First-principles data

Calculations on I4/mcm TlInTe2(100) on I-42d SiO2(101) with r²SCAN+rVV10 with HSE06 band edges yield a valence band offset of TlInTe2 with respect to SiO2 of 4.73 eV and a conduction band offset of TlInTe2 with respect to SiO2 of -2.25 eV. Calculations on VCo2Zn [P4/mmm] with r²SCAN + spin-orbit coupling yield an orbital contribution to the Co magnetic moment with spins oriented along the c axis of 0.049 μ_B. Calculations on Ti(PO4)F [C2/c] with r²SCAN yield a one-dimensional rms displacement of Ti atoms at 0 K of 0.040 Å, a one-dimensional rms displacement of P atoms at 0 K of 0.040 Å, a one-dimensional rms displacement of O atoms at 0 K of 0.058 Å and a one-dimensional rms displacement of F atoms at 0 K of 0.060 Å. Calculations on an oxygen-on-chlorine antisite in Ca(OH)Cl (calcium hydroxide chloride) [P6_3mc] (in the growth that favours it most) with r²SCAN with HSE06 band edges yield a midgap formation energy of 0.81 eV.